| Crystal | Space group | Case | Functional | Result | experimental value |
|---|---|---|---|---|---|
| Ca₃Ga₁₁ | #71 | - | r2SCAN+rVV10, from the optical spectrum | Drude plasma energy ħω_p 5.29 eV | - |
| CuAl (221) | #221 | - | DFT (r2SCAN) | surface energy σ 1.02 J m⁻² | - |
| MgAg₂In | #225 | - | DFT (r2SCAN) | volumetric mass density 7.87 g/cm³; energy relative to competing phases -9 meV atom⁻¹; cohesive energy per atom 2.62 eV/atom; DOS at the Fermi level 0.20 per eV per atom | - |
| Cs₃BP₂ | #15 | - | hybrid DFT (HSE06) | calculated band gap 2.41 eV | - |
| Mn3Ni | P63/mmc | - | DFT (r2SCAN) | E_form -0.12 eV/atom | - |
| Sr₄Bi₂O | #107 | - | r2SCAN+rVV10 | DOS effective mass of electrons mde 0.30 mₑ; density of states effective mass of holes mdh 0.85 mₑ; minimum energy separation to the next conduction band for states near the CBM 0.25 eV; lightest principal electron mass 0.19 mₑ; electron effective mass in the heaviest direction 0.91 mₑ; absolute CBM offset between spin channels 0.00 eV | - |
| Y₃AlO | #221 | - | r2SCAN, harmonic | min. optical phonon freq. at Γ (DFT-r2SCAN, neg. if imag.) 152 cm^-1; r2SCAN maximum zone-center phonon frequency without the nonanalytic correction 417 cm^-1; lowest cell-doubling phonon frequency (r2SCAN, negative if imaginary) 34 cm^-1; frequency of the most unstable phonon mode from r2SCAN (negative, or 0 if all modes are stable) 0 cm^-1; r²SCAN maximum phonon frequency ω_max 417 cm^-1; average phonon frequency (r2SCAN) 199 cm^-1 | - |
| GeSbS | #2 | - | TASK | calculated band gap 0.48 eV | - |
| L10 PdPt | - | - | r2SCAN+rVV10 | bulk modulus B0 234 GPa | - |
| Tm₁₀Pb₄C₃ | #139 | - | r2SCAN, with independent particles | film k at 193 nm 1.99; refractive index n of the film at 193 nm 1.00 | - |
| dihafnium sulfide (Hf₂S) | #194 | - | optB86b-vdW | volumetric mass density 11.24 g/cm³; energy relative to competing phases -16 meV atom⁻¹; DOS at the Fermi level 0.43 per eV per atom | density 11 g/cm³ (x-ray) |
| CuMg2GaSe4 | I-4 | - | DFT (r2SCAN) | average volume per atom 24.0 A^3/atom | - |
| Ti₂Rh₆H | #225 | - | DFT (r2SCAN) | E_form -0.63 eV/atom | - |
| gallium(I) tetrachloroaluminate (GaAlCl₄) | #14 | - | hybrid DFT (HSE06) | E_form -1.41 eV/atom | - |
| PbGeSe₂ (110) | #6 | - | r2SCAN+rVV10 | surface energy σ 0.30 J m⁻² | - |
| Ir₃Ge₇ | #229 | - | r2SCAN, Reuss's bound at 300 K | r2SCAN Reuss-averaged bulk modulus at 300 K 154.4 GPa | - |
| half-Heusler MnNiSb | F-43m | - | DFT (r2SCAN) | maximum atomic magnetic moment μ_max 3.88 μB; Js 0.93 T; absolute DOS spin polarization at EF 56 %; energy advantage of parallel spin alignment over the best alternative arrangement 162 meV per magnetic atom | ordered moment 3.85 μB (half-Heusler, for Mn, spin moment only, XMCD sum rules), saturation magnetisation 0.842 T (C1_b half-Heusler) |
| Heusler Co₂TiSn | #225 | - | r2SCAN, from the optical spectrum | Drude plasma energy ħω_p 2.95 eV | - |
| BiMg₂O₂(AsO₄) | #63 | (130) surface | DFT (r2SCAN) | surface energy σ 0.75 J m⁻² | - |
| wurtzite cadmium oxide | - | - | DD-r2SCANH with spin-orbit coupling | lowest direct band-to-band transition energy minus band gap in DD-r2SCANH 0.00 eV | - |
| HfS2Cl2 | C2/m | - | r2SCAN+D4 | net spin moment 0.00 μB per atom | - |
| Ni₂Mn₃O₈ | #12 | - | hybrid DFT (HSE06) | average volume per atom 9.9 A^3/atom | - |
| olivine-type LiScSiO₄ | - | - | r2SCAN with the gap of HSE06, with independent particles | film k at 193 nm 0.00; refractive index n of the film at 193 nm 2.07 | - |
| Co₅O₈ | #216 | - | DFT (r2SCAN) | absorption length at 30.4 nm (TDDFT) 10.5 nm; absorption length at 58.4 nm (TDDFT) 6.5 nm; reflectance at a wavelength of 30.4 nm from time-dependent density functional theory 1.72 %; reflectance at a wavelength of 58.4 nm from time-dependent density functional theory 10.7 % | - |